Simulation summary

Q: What does rev-vdW-DF2 give for Sn2HfF8 in C2/m?
A: The maximum first-shell bond length around hafnium is 2.012 Å.

Task: estimate the r2SCAN result for ordered Hf$_3$Te$_{0.75}$S$_{0.25}$ in No. 1 ((001)-plane biaxial strain: +1.2%).
Answer: maximum first-shell bond length around hafnium 3.623 Å and strain component in the direction normal to (001) -0.832 %

Task: estimate the r2SCAN result for Ba$_3$HfTi$_2$O$_9$ in No. 38 ((010)-plane biaxial strain: -2.25%).
Answer: maximum first-shell bond length around hafnium 2.059 Å and strain component in the direction normal to (010) 1.244 %

Task: estimate the r2SCAN result for HfZr2Pd4As4 in Pm (+1.5% uniaxial strain along [001]).
Answer: maximum first-shell bond length around hafnium 3.224 Å and mean lateral strain ε$_{lat}$ -0.501 %

Task: estimate the r2SCAN result for Nb$_3$HfO$_8$ in No. 47 (-2% uniaxial deformation along [100]).
Answer: maximum first-shell bond length around hafnium 2.066 Å and mean lateral strain ε$_{lat}$ 0.660 %

Task: estimate the r2SCAN result for Hf$_2$NbAl in No. 63 (-1% uniaxial deformation along [001]).
Answer: maximum first-shell bond length around hafnium 3.319 Å and mean lateral strain ε$_{lat}$ 0.296 %

Q: What does PBEsol give for HfSn$_3$O$_8$ in No. 65 ((100)-plane biaxial strain: -0.75%)?
A: The maximum first-shell bond length around hafnium is 2.068 Å and the strain component in the direction normal to (100) is 0.334 %.

Task: estimate the HSE06 result for polar orthorhombic HfO$_2$ in No. 29.
Answer: maximum first-shell bond length around hafnium 2.252 Å

Q: What does r2SCAN give for Hf$_3$InP in No. 63 (+2.4% uniaxial deformation along [010])?
A: The maximum first-shell bond length around hafnium is 2.512 Å.

Q: What does r2SCAN give for AlWTiHf2N5 in Imm2 (-1% uniaxial strain along [010])?
A: The maximum first-shell bond length around hafnium is 2.306 Å and the mean lateral strain ε$_{lat}$ is 0.213 %.

Q: What does r2SCAN give for Hf2N2O in C2/m (+2% biaxial strain in the (001) plane)?
A: The maximum first-shell bond length around hafnium is 2.438 Å and the strain component in the direction normal to (001) is -1.310 %.

Q: What does r2SCAN give for Hf3FeIr2 in P4/mmm (+2.4% biaxial strain in the (001) plane) (remark: doubtful)?
A: The maximum first-shell bond length around hafnium is 3.302 Å.

Task: estimate the r2SCAN result for Hf$_7$AlC$_2$N$_2$ in No. 25 (8 GPa).
Answer: maximum first-shell bond length around hafnium 2.345 Å and volumetric change -3.784 %

Task: estimate the r2SCAN result for HfZrMo$_4$O$_{16}$ in No. 5 (10 GPa).
Answer: maximum first-shell bond length around hafnium 2.199 Å and volumetric change -8.169 %

Task: estimate the r2SCAN result for Hf$_2$IrSi$_2$ in No. 12 (8 GPa).
Answer: maximum first-shell bond length around hafnium 3.391 Å and volumetric change -3.716 %

Task: estimate the r2SCAN result for HfTi4N in C2/c (+2.4% biaxial strain in the (010) plane).
Answer: maximum first-shell bond length around hafnium 3.200 Å and strain component in the direction normal to (010) -2.100 %